Calculated properties

Within HSE06, Mo_Ga in alpha-gallium(III) nitride (charge +2, spin 1/2, about Cs symmetry, nucleus: Ga with 4 N at 1.93 to 2.03 Å, 3.26 Å from the atom with the most spin, mean of 2 alike) (remark: the isotropic part lacks core polarization) is found to have a ⁶⁹Ga isotropic hyperfine coupling of 53.5 MHz and a ⁶⁹Ga anisotropic hyperfine parameter b (A∥ = a + 2b) of 4.71 MHz.

Within HSE06, the Hf_Ga–V_Ga complex in β-gallium(III) oxide in C2/m, no. 12 (charge -1, spin 1/2, on the Ga site with 4 O at a mean 1.84 Å and the Ga site with 4 O at a mean 1.84 Å, about Cs symmetry, nucleus: Ga with 4 O at 1.83 to 1.86 Å, 4.28 Å from the atom with the most spin) (remark: this charge is never the stable one; the isotropic part lacks core polarization) is found to have a ⁶⁹Ga isotropic hyperfine coupling of -4.45 MHz and a ⁶⁹Ga anisotropic hyperfine parameter b (A∥ = a + 2b) of 0.30 MHz.

Interstitial Fe in zinc-blende GaAs in F-43m (charge +2, spin 2, about C3v symmetry, nucleus: Ga with 4 As at 2.43 to 2.52 Å and 1 Fe at 3.00 Å, 3.0 Å from the atom with the most spin, mean of 3 alike) was studied in HSE06 (remark: the isotropic part lacks core polarization), where its ⁶⁹Ga isotropic hyperfine coupling equals 4.73 MHz and its ⁶⁹Ga anisotropic hyperfine parameter b (A∥ = a + 2b) equals 0.21 MHz.